First-principles data

compound, case, theory, remark, new Cl–Ga bond length in the product [Å]
GaN (0001) slab carrying 0.75 F per top Ga, "ligand transfer F* + SiCl2(CH3)2 → Cl* + SiFCl(CH3)2, which hands Cl to a top Ga atom (originally bonded to 3 N and 3 F), 1.40 nm² slab cell", r2SCAN+rVV10, other bonds change too; the polar slab has an unscreened field, 2.37